[PBE+D3(BJ)] H4 Mg1 O4 Zn1 (P2/m), +2.4% biaxial strain parallel to (100), zero out-of-plane strain: strain energy = 5.063 meV atom⁻¹, direction-averaged in-plane stress σip (positive for tension) = 4.634 GPa
[HSE06@PBE] Al1 In3 O6 (R3), biaxial ε∥ = -1.6%, (0001) plane: calculated direct gap Eg,dir = 3.274 eV
[PBEsol] Au1 Bi4 (Ccce): density of states N(E) averaged over approximately EF ± 0.2 eV = 0.390 states/eV per atom
[PET-OMat-S (machine-learned potential)] KGaSe2 (I-42d) (remark: without LO-TO splitting): highest-frequency Γ mode without LO–TO splitting = 238 1/cm